Calculated properties

We ran rev-vdW-DF2 on PbSr2Ge2 (100) [Cmmm] (8.1 Å thick) and found that its work function is 3.27 eV. When Zn_Mg in chalcopyrite magnesium germanium diarsenide (1/8 substitution) is calculated with DFT-r2SCAN, the substitution energy is 0.70 eV. We ran PET-MAD-S 1.6 (machine-learned potential) on Zr_Nb (15-fold site) in Sn2AlNb5 [C2/c] (1/20 substitution) (remark: doubtful) and found that its substitution energy is -0.50 eV. We ran HISS on N_O (site 8 of 9) in Y2La4O9 [P1] (1/18 substitution) and found that its theoretical gap between filled and empty levels is 3.024 eV, its net spin moment of the cell is 1 μB and its largest spin moment on one atom is 0.773 μB. We ran MVS on NbV5 [P2/m] and found that its density of states within about 0.4 eV of the Fermi level is 1.474 states/eV per atom. When Cu5ZrHf2 [I4/mmm] is calculated with DFT-PBEsol, the density of states within about 0.4 eV of the Fermi level is 0.590 states/eV per atom and the energy of mixing from Zr3Cu5 and Hf3Cu5 in the P4/mmm structure is -1.785 meV/atom. We ran DFT-r2SCAN on CrLaF6 [Fm-3m] and found that its formation energy is -3.72 eV per atom. We ran DFT-r2SCAN on Ba2CaAl2P4 [C2/m] and found that its theoretical band gap is 0.73 eV. We ran r2SCAN+rVV10 on Co7Ge [Pmm2] and found that its density of states within about 0.4 eV of the Fermi level is 0.804 states/eV per atom, its spin polarisation near the Fermi level is -63.59 % and its largest spin moment on one atom is 1.913 μB. We ran r2SCAN+SOC on TaMo6 [R-3] and found that its density of states within about 0.2 eV of the Fermi level is 0.480 states/eV per atom. We ran BEEF-vdW on P_O (next to 2 Ni) in LTO NiLa2O4 (12.5% P doping) and found that its density of states within about 0.4 eV of the Fermi level is 0.377 states/eV per atom, its spin polarisation near the Fermi level is -25.67 %, its net spin moment of the cell is 1.368 μB and its largest spin moment on one atom is 0.443 μB. When Ge_O (5-fold site) in orthorhombic yttrium monoaluminate (1/24 substitution) is calculated with DFT-HSE06, the substitution energy is 12.92 eV. We ran r2SCAN+rVV10 on Nb8Ge (100) [Fmmm] (9.2 Å thick) and found that its work function is 4.44 eV. We ran DFT-r2SCAN on Fe2MnF8 [I-42m] (remark: not the ground state) and found that its net magnetic moment is 1.36 μB per atom. When CrZrB (001) [P4/nmm] (20.1 Å thick) is calculated with DFT-HSE06 (remark: doubtful: it includes the strain energy of another functional's geometry), the surface energy is 1.80 J/m². We ran DFT-r2SCAN on K2MnI3Cl3 [Fmm2] (remark: doubtful: the cell and its end members may not have kept one structure) and found that its energy of mixing from K2MnCl6 and K2MnI6 in the Fm-3m structure is 18.59 meV/atom.